crystal & system & functional & remark & base-10 logarithm of the forward reaction rate constant in s⁻¹ at 200 °C & base-10 logarithm of the forward reaction rate constant in s⁻¹ at 300 °C & base-10 logarithm of the forward reaction rate constant in s⁻¹ at 400 °C & log10 of the site-normalized backward rate constant in s⁻¹ at unit coverages, 300 °C \\
\hline
elementary step CHC* + * → C2* + H* on Mo(111) & - & harmonic transition-state theory on RPBE//rev-vdW-DF2 & - & 9.3 & 10.0 & 10.5 & 6.1 \\
elementary step CH2N* + * → CH2* + N* on Ru(10-15) & - & harmonic transition-state theory on RPBE//rev-vdW-DF2 & - & 4.6 & 6.2 & 7.2 & 1.2 \\
elementary step BHN(C(CH3)(NCH3))(CH3)* → BH* + Me-amd* on the (111) surface of rhodium & Me-amd: N,N'-dimethylacetamidinate & harmonic transition-state theory on r²SCAN+rVV10//rev-vdW-DF2 & the same calculation in rev-vdW-DF2 missed its lab check on barriers; only an estimate, as no saddle converged; the slab's lower magnetic state isn't used & 4.7 & 6.4 & 7.6 & 8.4 \\